Simulation summary

Crystal	Case	Method	Remark	Result
indium zinc oxide (amorphous, 1 In per 1 Zn)	O atom (bonded to 2 In and 1 Zn at 1.93 to 2.19 Å), pristine, quenched model 6	HSE06 on r²SCAN geometries	such values missed their lab check; a learned potential made the glass	¹⁷O quadrupolar coupling constant C_Q 5.31 MHz
indium zinc oxide (amorphous, 1 In per 2 Zn)	O atom (bonded to 2 In and 2 Zn; 3.61 Å from the defect) at an O vacancy (charge 0; the missing O was bonded to 2 In and 2 Zn; nearest metals Zn at 1.7 Å, In at 2.1 Å, In at 2.1 Å, Zn at 2.7 Å and Zn at 3.3 Å)	HSE06 on r²SCAN geometries	such values missed their lab check; a learned potential made the glass; it may ionize in a larger cell	¹⁷O quadrupolar coupling constant C_Q 2.41 MHz
In-Ga-Zn oxide (amorphous, 1:4:1 metal atomic ratio)	O atom (bonded to 1 In and 2 Ga; 1.96 Å from the defect) at interstitial H (charge +1; as a hydroxyl; nearest metals Ga at 2.4 Å, Zn at 2.5 Å, Ga at 3.1 Å, Ga at 3.2 Å and Ga at 3.3 Å)	HSE06 on r²SCAN geometries	such values missed their lab check; a learned potential made the glass; includes a lasting rearrangement of the glass	¹⁷O quadrupolar coupling constant C_Q -3.75 MHz
indium zinc oxide (amorphous, 2 In per 1 Zn)	O atom (bonded to 3 In and 1 Zn; to 2 In and 2 Zn without the defect; 2.44 Å from the defect) at an O vacancy holding one H (charge +1; as H on metal; the missing O was bonded to 2 In and 2 Zn; nearest metals Zn at 1.8 Å, Zn at 2.0 Å, In at 2.1 Å, In at 3.0 Å and In at 3.7 Å)	r2SCAN meta-GGA	such values missed their lab check; a learned potential made the glass; includes a lasting rearrangement of the glass	¹⁷O quadrupolar coupling constant C_Q -2.46 MHz; asymmetry parameter of the nuclear quadrupole interaction 0.61
indium gallium oxide (amorphous, 3 In per 1 Ga)	O atom (bonded to 1 In and 2 Ga at 1.83 to 2.15 Å), pristine, quenched model 8	r2SCAN meta-GGA	such values missed their lab check; a learned potential made the glass	¹⁷O quadrupolar coupling constant C_Q 4.89 MHz; asymmetry parameter of the nuclear quadrupole interaction 0.17
In-Ga-Zn oxide (amorphous, 2:1:2 metal atomic ratio)	O atom (bonded to 2 In and 2 Zn; 2.22 Å from the defect) at an O vacancy (charge +2; the missing O was bonded to 3 In and 1 Zn; nearest metals Zn at 2.0 Å, In at 2.2 Å, In at 2.6 Å, Zn at 2.8 Å and In at 3.2 Å)	r2SCAN meta-GGA	such values missed their lab check; a learned potential made the glass	¹⁷O quadrupolar coupling constant C_Q -2.34 MHz; asymmetry parameter of the nuclear quadrupole interaction 0.63
gallium zinc oxide (amorphous, 1 Ga per 1 Zn)	O atom (bonded to 1 Ga and 2 Zn; 3.41 Å from the defect) at an O vacancy holding two H (charge +2; as one H on metal and a hydroxyl; the missing O was bonded to 2 Ga and 1 Zn; nearest metals Ga at 1.8 Å, Zn at 2.2 Å, Ga at 2.9 Å, Zn at 3.1 Å and Ga at 3.2 Å)	LAK on r²SCAN geometries	such values missed their lab check; a learned potential made the glass	¹⁷O quadrupolar coupling constant C_Q 5.16 MHz
amorphous InGaZnO₄ cooled from the melt at 270 K/ps	O atom (bonded to 1 In, 2 Ga and 1 Zn; 3.44 Å from the defect) at interstitial H (charge +1; as a hydroxyl; nearest metals Zn at 2.3 Å, Zn at 2.6 Å, In at 2.7 Å, Ga at 2.7 Å and Zn at 2.7 Å)	HSE06 on r²SCAN geometries	such values missed their lab check; a learned potential made the glass	¹⁷O quadrupolar coupling constant C_Q 3.04 MHz
amorphous In-Ga oxide (In:Ga = 2:1)	O atom (bonded to 3 In and 1 Ga at 1.89 to 2.44 Å), defect-free, quenched sample 6	HSE06 on r²SCAN geometries	such values missed their lab check; a learned potential made the glass	¹⁷O quadrupolar coupling constant C_Q -2.84 MHz
In-Ga-Zn oxide (amorphous, 1:2:1 metal atomic ratio)	O atom (bonded to 1 In, 1 Ga and 1 Zn; 2.84 Å from the defect) at an O vacancy holding one H (charge -1; as H on metal; the missing O was bonded to 1 In, 1 Ga and 1 Zn; nearest metals Zn at 1.7 Å, Ga at 1.9 Å, In at 2.6 Å, Ga at 3.0 Å and Ga at 3.4 Å)	HSE06 on r²SCAN geometries	such values missed their lab check; a learned potential made the glass; it may ionize in a larger cell; metals trap two of the electrons, and in HSE06 such forms are almost never as stable as charge +1	¹⁷O quadrupolar coupling constant C_Q 5.99 MHz
In-Ga-Zn oxide (amorphous, 5:1:3 metal atomic ratio)	O atom (bonded to 3 In and 1 Zn; 3.34 Å from the defect) at an O vacancy holding one H (charge -1; as H on metal; the missing O was bonded to 3 In and 1 Zn; nearest metals In at 2.0 Å, In at 2.0 Å, Zn at 2.3 Å, In at 2.5 Å and In at 3.7 Å)	LAK on r²SCAN geometries	such values missed their lab check; a learned potential made the glass; it may ionize in a larger cell; metals trap two of the electrons, and in HSE06 such forms are almost never as stable as charge +1	¹⁷O quadrupolar coupling constant C_Q -2.60 MHz
a-Ga₂O₃	O atom (bonded to 3 Ga at 1.84 to 1.94 Å) (the 2nd highest in coupling of 3 such), pristine, quenched model 5	r2SCAN meta-GGA	such values missed their lab check; a learned potential made the glass	¹⁷O quadrupolar coupling constant C_Q 4.19 MHz; asymmetry parameter of the nuclear quadrupole interaction 0.63
indium zinc oxide (amorphous, 1 In per 3 Zn)	O atom (bonded to 1 In and 2 Zn at 1.85 to 2.06 Å), pristine, quenched model 6	HSE06 on r²SCAN geometries	such values missed their lab check; a learned potential made the glass	¹⁷O quadrupolar coupling constant C_Q 5.03 MHz
In-Ga-Zn oxide (amorphous, 2:3:1 metal atomic ratio)	O atom (bonded to 3 In and 1 Zn; to 2 In and 1 Zn without the defect; 3.15 Å from the defect) at interstitial H (charge -1; as H on metal; nearest metals In at 2.0 Å, In at 2.0 Å, Ga at 2.6 Å, Zn at 3.2 Å and In at 3.3 Å)	LAK on r²SCAN geometries	such values missed their lab check; a learned potential made the glass; usually not the lowest form at this charge	¹⁷O quadrupolar coupling constant C_Q 2.54 MHz
amorphous In-Ga-Zn oxide (In:Ga:Zn = 2:1:3)	O atom (bonded to 1 In, 1 Ga and 2 Zn; 2.79 Å from the defect) at an O vacancy holding one H (charge +1; as H on metal; the missing O was bonded to 1 In, 1 Ga and 1 Zn; nearest metals Zn at 1.9 Å, In at 2.2 Å, In at 3.0 Å, Zn at 3.1 Å and Zn at 3.1 Å)	LAK on r²SCAN geometries	such values missed their lab check; a learned potential made the glass; includes a lasting rearrangement of the glass	¹⁷O quadrupolar coupling constant C_Q 0.98 MHz
amorphous In-Ga-Zn oxide (In:Ga:Zn = 3:2:1)	O atom (bonded to 3 In and 1 Zn; 2.50 Å from the defect) at an O vacancy holding one H (charge +1; as H on metal; the missing O was bonded to 4 In; nearest metals In at 2.0 Å, In at 2.2 Å, In at 2.2 Å, In at 2.3 Å and Ga at 3.3 Å)	r2SCAN meta-GGA	such values missed their lab check; a learned potential made the glass	¹⁷O quadrupolar coupling constant C_Q 4.07 MHz; asymmetry parameter of the nuclear quadrupole interaction 0.65
indium gallium oxide (amorphous, 1 In per 1 Ga)	O atom (bonded to 1 In and 2 Ga at 1.86 to 2.33 Å), pristine, quenched model 6	r2SCAN meta-GGA	such values missed their lab check; a learned potential made the glass	¹⁷O quadrupolar coupling constant C_Q 5.10 MHz; asymmetry parameter of the nuclear quadrupole interaction 0.45
indium zinc oxide (amorphous, 5 In per 1 Zn)	O atom (bonded to 3 In; to 4 In without the defect; 2.87 Å from the defect) at interstitial H (charge -1; as a hydroxyl; nearest metals In at 2.6 Å, In at 2.6 Å, In at 2.7 Å, Zn at 2.9 Å and In at 2.9 Å)	LAK on r²SCAN geometries	such values missed their lab check; a learned potential made the glass; it may ionize in a larger cell; metals trap two of the electrons, and in HSE06 such forms are almost never as stable as charge +1; includes a lasting rearrangement of the glass	¹⁷O quadrupolar coupling constant C_Q 4.19 MHz
In-Ga-Zn oxide (amorphous, 10:1:1 metal atomic ratio)	O atom (neighbours Ga at 1.84 Å (which has 4 O), Zn at 1.87 Å (4 O), In at 2.12 Å (5 O); 3.91 Å from the defect) at an O vacancy holding one H (charge -1; as H on metal; the missing O was bonded to 2 In and 1 Ga; nearest metals In at 1.6 Å, In at 2.1 Å, Ga at 2.4 Å, Zn at 3.6 Å and In at 3.9 Å)	r2SCAN meta-GGA	such values missed their lab check; a learned potential made the glass; it may ionize in a larger cell; metals trap two of the electrons, and in HSE06 such forms are almost never as stable as charge +1	¹⁷O quadrupolar coupling constant C_Q 4.07 MHz; asymmetry parameter of the nuclear quadrupole interaction 0.38
gallium zinc oxide (amorphous, 1 Ga per 5 Zn)	O atom (bonded to 4 Zn; 3.80 Å from the defect) at interstitial H (charge +1; as a hydroxyl; nearest metals Zn at 2.4 Å, Zn at 2.4 Å, Zn at 2.5 Å, Zn at 2.6 Å and Zn at 2.8 Å)	HSE06 on r²SCAN geometries	such values missed their lab check; a learned potential made the glass; includes a lasting rearrangement of the glass	¹⁷O quadrupolar coupling constant C_Q 2.03 MHz
amorphous In-Ga-Zn oxide (In:Ga:Zn = 2:1:1)	O atom (bonded to 3 In and 1 Zn; 3.89 Å from the defect) at an O vacancy with one H 2.9 Å away (charge -1; as H on metal; the missing O was bonded to 2 In, 1 Ga and 1 Zn; the metals nearest to the vacant site are Ga at 1.6 Å, In at 1.9 Å, Zn at 2.3 Å, In at 2.3 Å and Zn at 3.0 Å)	r2SCAN meta-GGA	such values missed their lab check; a learned potential made the glass; it may ionize in a larger cell; metals trap two of the electrons, and in HSE06 such forms are almost never as stable as charge +1	¹⁷O quadrupolar coupling constant C_Q -1.52 MHz; asymmetry parameter of the nuclear quadrupole interaction 0.74
In-Ga-Zn oxide (amorphous, 3:1:1 metal atomic ratio)	O atom (bonded to 3 In; 3.94 Å from the defect) at interstitial H (charge -1; as H on metal; nearest metals In at 1.9 Å, In at 2.2 Å, Ga at 2.8 Å, Zn at 2.9 Å and In at 2.9 Å)	LAK on r²SCAN geometries	such values missed their lab check; a learned potential made the glass; usually not the lowest form at this charge	¹⁷O quadrupolar coupling constant C_Q 3.39 MHz
In-Ga-Zn oxide (amorphous, 1:1:2 metal atomic ratio)	O atom (of a hydroxyl; neighbours Zn at 1.90 Å (which has 4 O), Zn at 2.03 Å (4 O), Zn at 2.19 Å (4 O); H at 1.001 Å; 1.0 Å from the defect) at interstitial H (charge -1; as a hydroxyl; nearest metals Zn at 2.4 Å, Zn at 2.5 Å, Zn at 2.6 Å, Zn at 2.7 Å and In at 2.8 Å)	r2SCAN meta-GGA	such values missed their lab check; a learned potential made the glass; it may ionize in a larger cell; metals trap two of the electrons, and in HSE06 such forms are almost never as stable as charge +1; the sign means little, as η is near 1	¹⁷O quadrupolar coupling constant C_Q 4.46 MHz; asymmetry parameter of the nuclear quadrupole interaction 0.95
In-Ga-Zn oxide (amorphous, 1:3:6 metal atomic ratio)	O atom (bonded to 2 In, 1 Ga and 1 Zn; 2.99 Å from the defect) at an O vacancy (charge 0; the missing O was bonded to 3 In and 1 Zn; nearest metals In at 2.0 Å, Zn at 2.4 Å, In at 2.5 Å, In at 2.5 Å and In at 3.0 Å)	r2SCAN meta-GGA	such values missed their lab check; a learned potential made the glass; it may ionize in a larger cell	¹⁷O quadrupolar coupling constant C_Q 1.89 MHz; asymmetry parameter of the nuclear quadrupole interaction 0.23